First-principles data

Zr<sub>4</sub>PSe<sub>5</sub> [C2/m, #12], V<sub>P</sub><sup>×</sup> defect, P-rich conditions; r²SCAN; formation energy without structural relaxation: 4.70 eV; change in net magnetic moment: 0.0 μ_B
In<sub>2</sub>HgCu<sub>2</sub>S<sub>5</sub> [Cm, #8], In<sub>Cu</sub> defect, 2a position with (x, y, z) = (0, 0, 0); r2SCAN with HSE06 band edges (remark: further charges may be stable); ε(2+/+) − E<sub>v</sub>: 0.72 eV; E<sub>c</sub> − ε(2+/+): 0.02 eV; ε(+/0) − E<sub>v</sub>: 0.74 eV; donor ionization energy (+/0): 0.01 eV
SnCaBa<sub>2</sub>S<sub>4</sub> [P2/m, #10], (111) slab, SnCaBa2S4 termination above SnCaBa2S4; r2SCAN+rVV10; specific surface energy: 0.40 J m-2
cubic boron monoarsenide [F-43m, #216], V<sub>B</sub>-C<sub>As</sub> pair; HSE06; binding energy of the complex (positive = bound) for C<sub>As</sub>′ + V<sub>B</sub><sup>×</sup> + h⁺ ⇌ (C<sub>As</sub>–V<sub>B</sub>)<sup>×</sup>: 1.00 eV; binding energy of the complex (positive = bound) for C<sub>As</sub>′ + V<sub>B</sub><sup>×</sup> ⇌ (C<sub>As</sub>–V<sub>B</sub>)′: 0.41 eV; binding energy of the complex (positive = bound) for C<sub>As</sub>′ + V<sub>B</sub>′ ⇌ (C<sub>As</sub>–V<sub>B</sub>)′′: 0.05 eV; binding energy of the complex (positive = bound) for C<sub>As</sub>′ + V<sub>B</sub>′′ ⇌ (C<sub>As</sub>–V<sub>B</sub>)′′′: -0.37 eV
PmPr<sub>2</sub>Cs<sub>3</sub>S<sub>6</sub> [C2/m, #12], V<sub>Pm</sub> defect; r2SCAN+rVV10 with HSE06 band edges (remark: further charges may be stable); ZPL position for electron capture by a center of charge -2: 1.54 eV; relaxation energy for electron capture in charge state -2: 0.55 eV; mean energy of the phonons coupled to electron capture by a center of charge -2: 21 meV; Huang–Rhys factor S (lower bound, electron capture, q = -2): 26.4; classical ΔE<sub>b</sub> for nonradiative electron capture at charge -2: 0.44 eV; photoluminescence peak energy for radiative recombination of a conduction-band electron with the defect in charge state -2: 0.99 eV
AlAs (aluminium arsenide), O<sub>As</sub>-O<sub>As</sub> pair; HSE06; binding energy of the complex (positive = bound) for p-type limit, E<sub>F</sub> = E<sub>v</sub>: 0.06 eV
perovskite AlTi<sub>3</sub>C, Sn as a dilute alloying solute; r²SCAN (remark: it replaces Al; with a chemical potential of -0.95 eV for the replaced atom); enthalpy of solution from the pure element: -0.97 eV
NiAgSbS<sub>3</sub> [P2<sub>1</sub>2<sub>1</sub>2<sub>1</sub>, #19], F<sub>S</sub> defect, 4a position with (x, y, z) = (0.16, 0.12, 0.91); r2SCAN with HSE06 band edges; emission FWHM at 300 K for hole capture in charge state 0: 0.25 eV
CuZn2InSe4 [I-42m], Sn on In's site; r2SCAN with HSE06 band edges; emission FWHM at 300 K for hole capture in charge state 0: 0.34 eV
YVO<sub>4</sub> (yttrium vanadate) [Cmcm, #63], Si<sub>V</sub> defect; r2SCAN with HSE06 band edges (remark: further charges may be stable); number of unpaired electrons per defect of charge 0: 1; number of unpaired electrons per defect of charge -1: 0.00
tetragonal PbTiO3 [P4mm], Tb on Pb's site; r2SCAN with HSE06 band edges (remark: further charges may be stable; 4f levels left out); ε(+/0) − E<sub>v</sub>: 3.01 eV; donor ionization energy (+/0): 0.05 eV
21R-carborundum, (01-12) slab, Si termination above C, Si, C and Si, from the bulk band edges; HSE06; IP: 6.46 eV [measured: SiC (phase not stated): ionisation energy 6.5 eV (approximate value)]
Au<sub>2</sub>La<sub>5</sub> [C2/c, #15], (100) slab, La termination above Au; r²SCAN; isotropic part of the surface stress tensor (positive for tension): 0.4 N/m
Zn<sub>2</sub>Co<sub>2</sub>La<sub>3</sub> [C2/m, #12], (001) slab, La termination above Zn; r²SCAN; displacement of surface lanthanum atoms away from the middle of the slab: -0.05 Å
double perovskite strontium yttrium niobate, (10-1) slab, O termination above O and O; r²SCAN; energy of occupied surface states above the valence band maximum: 0.45 eV; isotropic part of the surface stress tensor (positive for tension): 1.6 N/m
SrBa<sub>2</sub>TeO<sub>6</sub> [R-3, #148], Sr<sub>Ba</sub> defect, under the most favorable growth conditions for the defect; r2SCAN with HSE06 band edges (remark: further charges may be stable); ΔE<sub>f</sub>(q = 0) with the Fermi energy at the VBM: 0.18 eV
Mn<sub>4</sub>OF<sub>6</sub> [P4<sub>2</sub>/nmc, #137], (201) slab, 3 F termination above O, 3 F and 4 Mn; r2SCAN+U; local magnetic moment of the topmost Mn atoms: 4.14 μ_B
CuZrGeAs [P4/nmm, #129], (100) slab, CuZrGeAs termination above CuZrGeAs; r²SCAN; displacement of surface zirconium atoms away from the middle of the slab: -0.25 Å; displacement of surface copper atoms away from the middle of the slab: -0.25 Å; displacement of surface germanium atoms away from the middle of the slab: 0.06 Å; displacement of surface arsenic atoms away from the middle of the slab: 0.14 Å
zinc-blende GaP [F-43m], Cd on Ga's site next to a vacancy of Ga; HSE06 (remark: Cd_Ga–v_Ga can rearrange into a lower defect); metastable ε(-/2-) − E<sub>v</sub>: 0.76 eV; metastable E<sub>c</sub> − ε(-/2-): 1.48 eV
ZrSr<sub>2</sub>O<sub>4</sub> [Pbam, #55], Al<sub>Zr</sub> defect, under the most favorable growth conditions for the defect; r2SCAN with HSE06 band edges (remark: further charges may be stable); ΔE<sub>f</sub>(q = +1) with the Fermi energy at the VBM: 1.11 eV; ΔE<sub>f</sub>(q = 0) with the Fermi energy at the VBM: 2.21 eV; ΔE<sub>f</sub>(q = -1) with the Fermi energy at the VBM: 3.17 eV
orthorhombic ZnSiN2 [Pna21], N vacancy, site 4a at 0.11 0.15 0.41; r2SCAN with HSE06 band edges (remark: further charges may be stable); ε(3+/+) − E<sub>v</sub>: 0.90 eV; E<sub>c</sub> − ε(3+/+): 3.95 eV; ε(+/0) − E<sub>v</sub>: 3.62 eV; donor ionization energy (+/0): 1.24 eV; acceptor ionization energy (0/-): 3.96 eV; E<sub>c</sub> − ε(0/-): 0.89 eV
tetradymite-type Sb<sub>2</sub>Te<sub>2</sub>Se [R-3m, #166], (01-111) slab, Te termination above Sb; r2SCAN+rVV10; isotropic part of the surface stress tensor (positive for tension): 0.0 N/m
BaB<sub>2</sub>Se<sub>4</sub> [Cc, #9], La<sub>Ba</sub> defect, under the most favorable growth conditions for the defect; r2SCAN+rVV10 with HSE06 band edges (remark: further charges may be stable); ΔE<sub>f</sub>(q = +1) with the Fermi energy at the VBM: 0.00 eV
SnSiSe<sub>3</sub> [P2<sub>1</sub>/c, #14], Si<sub>Se</sub> defect, Wyckoff position 4e at (0.51, 0.72, 0.81); r2SCAN+rVV10 with HSE06 band edges (remark: further charges may be stable); number of unpaired electrons per defect of charge +1: 1; number of unpaired electrons per defect of charge 0: 0.00; number of unpaired electrons per defect of charge -1: 1; number of unpaired electrons per defect of charge -2: 0.00